DFT-r2SCAN run on Hf2Ni3Cu2 in No. 12 finished: intraband plasma frequency = 3.64 eV, root-mean-square Fermi velocity = 3.19 ×10⁵ m/s, ρ·λ = 13.0 ×10⁻¹⁶ Ω m², smallest intraband plasma frequency = 2.81 eV, ħω_p (max) = 4.03 eV, ρ × λ (best axis) = 10.7 ×10⁻¹⁶ Ω m²
DFT-r2SCAN run on YSc2GeC in No. 123 finished: intraband plasma frequency = 3.10 eV, root-mean-square Fermi velocity = 3.87 ×10⁵ m/s, ρ·λ = 20.1 ×10⁻¹⁶ Ω m², smallest intraband plasma frequency = 3.09 eV, ħω_p (max) = 3.12 eV, ρ × λ (best axis) = 19.9 ×10⁻¹⁶ Ω m²
DFT-r2SCAN run on Hf2TaAg in P4/mmm finished: intraband plasma frequency = 3.95 eV, root-mean-square Fermi velocity = 4.33 ×10⁵ m/s, ρ·λ = 14.6 ×10⁻¹⁶ Ω m², smallest intraband plasma frequency = 2.41 eV, ħω_p (max) = 4.53 eV, ρ × λ (best axis) = 11.4 ×10⁻¹⁶ Ω m²
DFT-r2SCAN run on MoNiPdPt in No. 99 finished: intraband plasma frequency = 6.19 eV, root-mean-square Fermi velocity = 5.44 ×10⁵ m/s, ρ·λ = 7.60 ×10⁻¹⁶ Ω m², smallest intraband plasma frequency = 4.70 eV, ħω_p (max) = 6.81 eV, ρ × λ (best axis) = 6.44 ×10⁻¹⁶ Ω m²